Calculated properties

Compound & Case & Theory & Result \\
\hline
bare TaC(100) & recoil ejection of C from the surface, kick along the outward normal to the C atom, which has 5 C-Ta bonds to the surface and is outermost, 0.79 nm² cell at 0 K, one trajectory after a recoil of 9.255 eV & r²SCAN molecular dynamics & outward normal displacement of C at t = 4.48 fs 0.54 Å; outward normal displacement of C at t = 9.33 fs 1.07 Å; outward normal displacement of C at t = 13.99 fs 1.52 Å; outward normal displacement of C at t = 20.88 fs 2.04 Å; outward normal displacement of C at t = 29.58 fs 2.57 Å; outward normal displacement of C at t = 38.38 fs 3.02 Å \\
bare TiC(100) & recoil ejection of C from the surface, kick along the outward normal to the C atom, which has 5 C-Ti bonds to the surface and is outermost, 0.75 nm² cell at 0 K, one trajectory after a recoil of 9.722 eV & r²SCAN molecular dynamics & outward normal displacement of C at t = 49.72 fs 3.55 Å; outward normal displacement of C at t = 64.64 fs 4.08 Å \\